Computed values

Within MACE-MPA-0 (machine-learned potential), the (101) surface of AgCuGa4 [P4/mmm] (6.8 Å film) (remark: doubtful: the cells may differ in a second way, such as a distortion that only some of them made, so their differences needn't come from the stated change) is found to have a surface formation energy of 0.58 J/m2.
Within DFT-HSE06, In2Hf4BN(10-10) surface [P-3m1] (11.5 Å thick layer) is found to have a D(E) averaged from about 0.2 eV below to about 0.2 eV above EF of 0.446 states/eV per atom.
SnNa2I2Cl2 [Cmmm] was studied in DFT-HSE06, where its volume equals 32.9 Å3/atom.
Within DFT-PBEsol, a substitutional Nb impurity at the Hf site in AlHf4P [I422] (1 of 16 replaced) is found to have a ΔE_sub of 0.23 eV.
Within DFT-PBEsol, the (10-10) surface of Hf6AgSb2 [P-62m] (13.3 Å film) is found to have a D(E) averaged from about 0.2 eV below to about 0.2 eV above EF of 0.938 states/eV per atom.
Within DFT-HSE06, Sc4Ru3Pd [P4/mmm] is found to have a D(E) averaged from about 0.4 eV below to about 0.4 eV above EF of 0.400 states/eV per atom.
Within DFT-r2SCAN, Zn5ScMg4(110) surface [P4/mmm] (9.2 Å thick layer) is found to have a work function φ of 3.78 eV.
Within PET-OMAD-S (machine-learned potential), Ta substituting for Ca in CaRh2 [Fd-3m] (1 in 8) is found to have a ΔE_sub of 0.52 eV.
Cu substituting for Ni (next to 8 Al, 4 Ir, 1 Ni and 1 Pt) in IrPtNi2Al4 [Cm] (1 in 8) was studied in DFT-r2SCAN, where its a equals 5.801 angstrom, its b equals 5.797 angstrom, its c-axis lattice parameter equals 6.849 angstrom, its ⟨d⟩ from the doped site to its 14 NNs equals 2.759 angstrom and its volume change per atom equals 0.469 %.
Within DFT-r2SCAN, Ag2RhSr4(110) surface [C2/m] (8.8 Å thick layer) is found to have a surface formation energy of 0.62 J/m2.
The (001) surface of InAlSe2 [C2/c] (12.3 Å film) was studied in DFT-HSE06, where its mean nearest-neighbour (NN) spacing equals 2.511 angstrom, its film thickness (nucleus to nucleus) equals 11.13 angstrom and its shortest interatomic distance equals 2.264 angstrom.
Within DFT-HSE06, PdPt2B(110) surface [Cmcm] (9.7 Å thick layer) is found to have a work function φ of 5.28 eV.
SiSn(001) surface [Fmmm] (H-terminated 5.5 Å slab) was studied in r²SCAN+SOC, where its ionization potential (IP) equals 5.00 eV.
Neutral As on the Te site (site 2 of 2) in La8AsP3Te4 [R-3m] (32 atoms/cell) was studied in DFT-PBEsol, where its D(E) averaged from about 0.4 eV below to about 0.4 eV above EF equals 0.401 states/eV per atom.
Within DFT-HSE06, a (100) surface slab of MnWTa2 (~9 Å slab cut parallel to {110} of the cubic parent structure, with Cu occupying the outermost Mn sites) is found to have a D(E) averaged from about 0.2 eV below to about 0.2 eV above EF of 0.514 states/eV per atom.
Within DFT-HSE06, the neutral Sc vacancy (16-fold site) in Ni7Sc3P4 [C2/m] (28 atoms/cell) is found to have a D(E) averaged from about 0.4 eV below to about 0.4 eV above EF of 0.394 states/eV per atom.
Within DFT-r2SCAN, the (11-20) surface of FeCo2Ni [R3m] (3.7 Å film) is found to have a surface formation energy of 2.48 J/m2.
C14 ErMg2 was studied in DFT-PBEsol, where its a equals 6.075 angstrom, its c-axis lattice parameter equals 9.810 angstrom, its crystallographic density Dx equals 4.574 g/cc, its mean nearest-neighbour (NN) spacing equals 3.166 angstrom and its shortest interatomic distance equals 2.978 angstrom. Experiment gives it a = 6.004 Å (MgZn2 type).
Within SevenNet-l3i5 (machine-learned potential), NiCrN2 [I-42d] is found to have a bulk elastic modulus of 134 GPa.
An isolated sheet of Ni2PTe2 [P63/mmc] (3 layers thick) was studied in OFR2, where its D(E) averaged from about 0.2 eV below to about 0.2 eV above EF equals 0.540 states/eV per atom.
TaHfC2(110) surface [P4/nmm] (6.8 Å thick layer) was studied in DFT-r2SCAN, where its D(E) averaged from about 0.2 eV below to about 0.2 eV above EF equals 0.244 states/eV per atom.
Within SevenNet-l3i5 (machine-learned potential), cadmium diarsenide (CdAs2) [Pna21] is found to have a volume of 28.7 Å3/atom.
Within HSE06+D3(BJ), a substitutional Bi impurity at the Se site in AlSeI [C2/m] (1 of 12 replaced) is found to have a computed maximum gap around the Fermi energy of 1.157 eV, a computed gap between the highest occupied and lowest unoccupied levels of 1.152 eV, a net spin magnetization integrated over the cell of 1 Bohr magnetons and a maximum atom-resolved spin moment of 0.293 Bohr magnetons.
Within PET-MAD-S 1.6 (machine-learned potential), Li substituting for Mg in SrMg2Rh2 [I4/mmm] (1 in 10) is found to have a ΔE_sub of 0.81 eV.
The (110) surface of Pb3Sn3SeTe5 [P2/m] (3.9 Å film) was studied in MS2, where its work function φ equals 4.18 eV.
A neutral Al vacancy in AgAlSiTe4 [I-4] (35-atom cell) was studied in DFT-HSE06 (remark: doubtful: a missing or small moment may come from starting with too little spin, or none), where its computed maximum gap around the Fermi energy equals 0.788 eV and its computed gap between the highest occupied and lowest unoccupied levels equals 0.000 eV.
Within PBEsol+D3, neutral Na on the Bi site (11-fold site) in Bi2Na5Cs [P3m1] (32-atom supercell, referenced to the pure elements) (remark: doubtful: it includes the strain energy of another functional's geometry) is found to have a defect formation energy of 2.08 eV.
Ti3Ta2C5(010) surface [Immm] (6.5 Å thick layer) was studied in DFT-HSE06, where its computed energy gap equals 0.00 eV.
Sn substituting for Ga (site 1 of 7) in Ga7P2Sb5 [Cm] (1 in 21) was studied in SOGGA11, where its ΔE_sub equals 0.77 eV.
HgZnTe2 [Pna21] was studied in DFT-r2SCAN, where its a equals 7.723 angstrom, its b equals 8.951 angstrom and its c-axis lattice parameter equals 7.357 angstrom.
Within r²SCAN+D3(BJ), 1T-NbS2 [P-3m1] is found to have a volume of 19.3 Å3/atom.
Within BLYP, LaAuZn2 [Cmcm] is found to have a D(E) averaged from about 0.2 eV below to about 0.2 eV above EF of 0.643 states/eV per atom.